We ran r2SCAN+rVV10 on the reaction B-O + HCl → B-Cl + H-O of one molecule with one B-O bond in borosilicate glass with an atomic ratio B:Si = 4:15 (modeled as Si30B8O72) (one B–O site (1.37 Å) chosen for a low transition state, B attacked and bonded to 3 O, O leaving and bonded to 1 B and 1 Si at 130° to the bond, measured in the product) (remark: the glass is a bond-switching model; the attacked bond doesn't fully break) and found that its d(B–O) between the attacked and leaving atoms is 1.64 Å, its interatomic distance from the attacked B center to the Cl of the reacting molecule is 1.89 Å, its distance d(Cl–H) between the molecule's Cl and the H being transferred is 2.37 Å and its internuclear distance r from the migrating H to the leaving-group O is 0.97 Å.